Calculated properties

r2SCAN+rVV10 predicts that a 3-atom Ag cluster on Si(100)-(2×1), with one H on each dimer atom (lowest form found, unreacted with the surface) (remark: this method missed its lab check; the flat form isn't level) has a binding energy per atom against isolated adatoms (positive if bound) of 0.45 eV, an energy to detach one atom as an isolated adatom of 0.55 eV, an energy per atom relative to the bulk metal of 1.52 eV and a binding energy per atom against free atoms (positive if bound) of 1.65 eV.
r2SCAN+rVV10 predicts that a 4-atom Ni cluster on W(110) (lowest form found, unreacted with the surface) (remark: this method missed its lab check) has a binding energy per atom against isolated adatoms (positive if bound) of 0.23 eV, an energy to detach one atom as an isolated adatom of 0.33 eV, an energy per atom relative to the bulk metal of -0.10 eV, a binding energy per atom against free atoms (positive if bound) of 4.95 eV and an energy to split into adsorbed clusters of 2 and 2 atoms of 0.41 eV.
RPBE predicts that a 5-atom Ru cluster on TiN(111), with a full layer of O in the places of the next N (lowest form found, unreacted with the surface) (remark: the same calculation in r2SCAN+rVV10 missed its lab check; an idealized termination) has a binding energy per atom against isolated adatoms (positive if bound) of 1.32 eV, an energy to detach one atom as an isolated adatom of 2.31 eV, an energy per atom relative to the bulk metal of 2.55 eV and a binding energy per atom against free atoms (positive if bound) of 3.42 eV.
r2SCAN+rVV10 predicts that Ag_6 on clean TaC(100) (lowest-lying isomer found, unreacted with the support) (remark: this method missed its lab check) has a binding energy per atom against isolated adatoms (positive if bound) of 0.69 eV, an energy to detach one atom as an isolated adatom of 0.92 eV, an energy per atom relative to the bulk metal of 0.66 eV, a binding energy per atom against free atoms (positive if bound) of 2.51 eV, an energy to split into adsorbed clusters of 4 and 2 atoms of 1.15 eV and an energy to split into adsorbed clusters of 3 and 3 atoms of 1.50 eV.
rev-vdW-DF2 gives monolayer MoSe2 with an adsorbed Ni_3 cluster (lowest-lying isomer found, unreacted with the support) (remark: the same calculation in r2SCAN+rVV10 missed its lab check; rests on an intact structure that is metastable against reacting with the surface) a binding energy per atom against isolated adatoms (positive if bound) of 0.04 eV, an energy to detach one atom as an isolated adatom of 0.24 eV and an energy per atom relative to the bulk metal of 1.83 eV.
rev-vdW-DF2 predicts that a 3-atom Ir cluster on bare hexagonal La2O3(0001) (energetically lowest form found, including reactive binding to the surface) (remark: the same calculation in r2SCAN+rVV10 missed its lab check; may include a change of the surface itself; it reacts with the surface, and a lower structure may well be missing) has a binding energy per atom against isolated adatoms (positive if bound) of 1.58 eV, an energy per atom relative to the bulk metal of 2.86 eV and a binding energy per atom against free atoms (positive if bound) of 4.85 eV.
PBEsol gives a 5-atom Rh cluster on bare β-Mo2N(001) (lowest form found, unreacted with the surface) (remark: the same calculation in r2SCAN+rVV10 missed its lab check) a binding energy per atom against isolated adatoms (positive if bound) of 0.09 eV, an energy to detach one atom as an isolated adatom of 0.25 eV, an energy per atom relative to the bulk metal of 0.58 eV and a binding energy per atom against free atoms (positive if bound) of 6.10 eV.
PBEsol gives Ni_2 on clean AlN(10-10) (lowest-lying isomer found, unreacted with the support) (remark: the same calculation in r2SCAN+rVV10 missed its lab check) a binding energy per atom against isolated adatoms (positive if bound) of 0.55 eV, an energy to detach one atom as an isolated adatom of 1.11 eV, an energy per atom relative to the bulk metal of 1.57 eV and a binding energy per atom against free atoms (positive if bound) of 3.89 eV.
RPBE predicts that Cu_3 on clean RuAl(110) (lowest-lying isomer found, unreacted with the support) (remark: the same calculation in r2SCAN+rVV10 missed its lab check) has a binding energy per atom against isolated adatoms (positive if bound) of 0.14 eV, an energy to detach one atom as an isolated adatom of 0.19 eV, an energy per atom relative to the bulk metal of 0.22 eV and a binding energy per atom against free atoms (positive if bound) of 2.82 eV.
rev-vdW-DF2 predicts that a 5-atom Mo cluster on monolayer 1T-PtSe2 (lowest form found, unreacted with the surface) (remark: the same calculation in r2SCAN+rVV10 missed its lab check; rests on an intact structure that is metastable against reacting with the surface) has a binding energy per atom against isolated adatoms (positive if bound) of 1.86 eV, an energy to detach one atom as an isolated adatom of 2.86 eV, an energy per atom relative to the bulk metal of 2.58 eV, a binding energy per atom against free atoms (positive if bound) of 4.18 eV and an energy to split into adsorbed clusters of 3 and 2 atoms of 3.01 eV.
PBEsol gives Cu_2 on clean ZrN(100) (lowest-lying isomer found, unreacted with the support) (remark: the same calculation in r2SCAN+rVV10 missed its lab check) a binding energy per atom against isolated adatoms (positive if bound) of 0.46 eV, an energy to detach one atom as an isolated adatom of 0.93 eV, an energy per atom relative to the bulk metal of 1.26 eV and a binding energy per atom against free atoms (positive if bound) of 2.82 eV.
r2SCAN+rVV10 gives Mn cluster with 4 atoms on Cu(111) (lowest-lying isomer found, unreacted with the support) (remark: this method missed its lab check) a binding energy per atom against isolated adatoms (positive if bound) of 0.15 eV, an energy to detach one atom as an isolated adatom of 0.26 eV, a binding energy per atom against free atoms (positive if bound) of 2.86 eV and an energy to split into adsorbed clusters of 2 and 2 atoms of 0.59 eV.
rev-vdW-DF2 predicts that molybdenum cluster (n = 4) on a bare monoclinic-phase HfO2(-111) substrate (lowest-lying isomer found, unreacted with the support) (remark: the same calculation in r2SCAN+rVV10 missed its lab check; rests on an intact structure that is metastable against reacting with the surface) has a binding energy per atom against isolated adatoms (positive if bound) of 2.82 eV and an energy to detach one atom as an isolated adatom of 3.73 eV.
rev-vdW-DF2 predicts that a 3-atom Rh cluster on bare Ge(100), with buckled dimers (p(2×2)) (lowest form found, including any reaction with the surface) (remark: the same calculation in r2SCAN+rVV10 missed its lab check; an atom lies within the surface; may include a change of the surface itself; it reacts with the surface, and a lower structure may well be missing) has a binding energy per atom against isolated adatoms (positive if bound) of 0.81 eV.
rev-vdW-DF2 gives Cu4 on S-deficient monolayer MoS2 (freestanding, one S vacancy per 16 top S sites) (lowest-lying isomer found, unreacted with the support) (remark: the same calculation in r2SCAN+rVV10 missed its lab check; each separated part has a vacancy of its own) a binding energy per atom against isolated adatoms (positive if bound) of -0.23 eV, an energy to detach one atom as an isolated adatom of -0.02 eV and an energy to split into adsorbed clusters of 2 and 2 atoms of 1.04 eV.
PBEsol predicts that Al_3 on α-cristobalite SiO2(101) with 4.9 F/nm² (lowest-lying isomer found, unreacted with the support) (remark: the same calculation in r2SCAN+rVV10 missed its lab check; rests on an intact structure that is metastable against reacting with the surface) has a binding energy per atom against isolated adatoms (positive if bound) of 1.37 eV, an energy to detach one atom as an isolated adatom of 2.56 eV, an energy per atom relative to the bulk metal of 2.27 eV and a binding energy per atom against free atoms (positive if bound) of 1.53 eV.
RPBE gives Co cluster with 4 atoms on Ru(0001) (lowest-lying isomer found, unreacted with the support) (remark: the same calculation in r2SCAN+rVV10 missed its lab check) a binding energy per atom against isolated adatoms (positive if bound) of 0.26 eV, an energy to detach one atom as an isolated adatom of 0.27 eV, an energy per atom relative to the bulk metal of 0.55 eV, a binding energy per atom against free atoms (positive if bound) of 3.80 eV and an energy to split into adsorbed clusters of 2 and 2 atoms of 0.77 eV.
RPBE predicts that Cu cluster with 3 atoms on Ti(0001) (lowest-lying isomer found, unreacted with the support) (remark: the same calculation in r2SCAN+rVV10 missed its lab check; the slab's magnetism may be an artefact) has a binding energy per atom against isolated adatoms (positive if bound) of 0.14 eV, an energy to detach one atom as an isolated adatom of 0.17 eV, an energy per atom relative to the bulk metal of -0.14 eV and a binding energy per atom against free atoms (positive if bound) of 3.17 eV.
PBEsol predicts that an adsorbed rhodium cluster of 5 atoms on clean distorted cubic TaN(100) (lowest-lying isomer found, unreacted with the support) (remark: the same calculation in r2SCAN+rVV10 missed its lab check; a larger cell may hold a lower, longer shape; rests on an intact structure that is metastable against reacting with the surface; a soft, vacancy-free slab, unlike the real crystal) has a binding energy per atom against isolated adatoms (positive if bound) of 0.44 eV, an energy to detach one atom as an isolated adatom of 0.72 eV, an energy per atom relative to the bulk metal of 1.00 eV, a binding energy per atom against free atoms (positive if bound) of 5.68 eV and an energy to split into adsorbed clusters of 3 and 2 atoms of 0.91 eV.
PBEsol predicts that Ta cluster with 6 atoms on Ir(111) (lowest-lying isomer found, unreacted with the support) (remark: the same calculation in r2SCAN+rVV10 missed its lab check; a larger cell may hold a lower, longer shape) has a binding energy per atom against isolated adatoms (positive if bound) of -0.22 eV, an energy to detach one atom as an isolated adatom of -0.02 eV, an energy per atom relative to the bulk metal of 0.34 eV, a binding energy per atom against free atoms (positive if bound) of 8.59 eV and an energy to split into adsorbed clusters of 3 and 3 atoms of 0.81 eV.
PBEsol predicts that a supported Ag_5 cluster on SiC(0001) (4H polytype, one terminal H on every top Si site) (lowest-lying isomer found, unreacted with the support) (remark: the same calculation in r2SCAN+rVV10 missed its lab check; a cluster changed between flat and heaped in this method; the flat form isn't level) has a binding energy per atom against isolated adatoms (positive if bound) of 1.20 eV, an energy to detach one atom as an isolated adatom of 1.41 eV, an energy per atom relative to the bulk metal of 1.49 eV, a binding energy per atom against free atoms (positive if bound) of 1.60 eV and an energy to split into adsorbed clusters of 3 and 2 atoms of 1.40 eV.
PBEsol predicts that a 5-atom Mo cluster on the β-Si3N4(10-10) surface with NH2 and NH groups at 4.5 and 4.5 per nm², respectively (lowest-lying isomer found, unreacted with the support) (remark: the same calculation in r2SCAN+rVV10 missed its lab check; may include a change of the surface itself; rests on an intact structure that is metastable against reacting with the surface) has a binding energy per atom against isolated adatoms (positive if bound) of 3.56 eV and an energy to detach one atom as an isolated adatom of 4.54 eV.
r2SCAN+rVV10 gives Au cluster with 5 atoms on Ta(110) (lowest-lying isomer found, unreacted with the support) (remark: this method missed its lab check) a binding energy per atom against isolated adatoms (positive if bound) of -0.02 eV, an energy to detach one atom as an isolated adatom of -0.01 eV, an energy per atom relative to the bulk metal of -0.92 eV, a binding energy per atom against free atoms (positive if bound) of 4.74 eV and an energy to split into adsorbed clusters of 3 and 2 atoms of 0.06 eV.
HSE06+D3(BJ)//r2SCAN+rVV10 gives monolayer WS2 with an adsorbed Ru_4 cluster (lowest-lying isomer found, unreacted with the support) (remark: the same calculation in r2SCAN+rVV10 missed its lab check) a binding energy per atom against isolated adatoms (positive if bound) of 0.79 eV and a binding energy per atom against free atoms (positive if bound) of 3.24 eV.